Calculated properties

Formula & Symmetry & System & Method & Remark & Te 3d binding energy shift with respect to the pristine bulk [eV] \\
\hline
zinc-blende CdTe & #216 & point defect Pb_Cd, charge 0, atom: Te with 3 Cd at 2.83 Å and 1 Pb at 3.10 Å, 3.1 Å from the defect & HSE06 ΔSCF on r²SCAN geometries & such values missed their lab check, which had only other elements & -0.25 \\